{"formula": "CeCuAl3", "sg": "Fmm2", "xc": "DFT (PBEsol)", "volume [Å³ per atom]": 18}
{"formula": "GaAl2As3", "sg": "P63mc, #186", "xc": "r2SCAN0", "volume [Å³ per atom]": 22}
{"formula": "Y4PNS2", "sg": "P2/m", "xc": "hybrid DFT (HSE06)", "formation energy [eV per atom]": -2.0}
{"formula": "CdZn3S3Te", "sg": "P3m1, #156", "case": "under 0.5 GPa pressure", "xc": "hybrid DFT (HSE06)", "change in volume [%]": -0.801}
{"formula": "Na2BaSrBi2", "sg": "P-4m2", "xc": "DFT (PBEsol)", "mean electron effective mass [electron masses]": 0.13}
{"formula": "Cu3AlNi2", "sg": "P3m1, #156", "case": "at the lattice parameters of Ru3AlNi2", "xc": "HISS", "theoretical band gap [eV]": 0.0}
{"formula": "AuCu4", "sg": "I4/mmm, #139", "xc": "DFT (PBEsol)", "lowest optical phonon at the zone centre (negative if imaginary) [cm⁻¹]": 107.6}
{"formula": "GaAlB2N4", "sg": "Cm, #8", "case": "-0.8% equibiaxial strain in (100)", "xc": "SevenNet-l3i5 (machine-learned potential)", "volume [Å³ per atom]": 8}
{"formula": "RbCaH2F", "sg": "P4/mmm, #123", "case": "+1.6% axial strain in the [100] direction", "xc": "DFT (r2SCAN)", "volume [Å³ per atom]": 18}
{"formula": "Ga2AlN2P", "sg": "Imm2", "case": "+1.5% biaxial strain in the (100) plane", "xc": "WC", "volume [Å³ per atom]": 14}
{"formula": "RbMgSbBr6", "sg": "P312", "xc": "PET-OMat-S (machine-learned potential)", "formation energy [eV per atom]": -1.3}
{"formula": "KYSeS", "sg": "C2/m, #12", "xc": "r2SCAN+D3(BJ)", "remark": "doubtful: it includes the strain energy of another functional's geometry", "formation energy [eV per atom]": -2.1}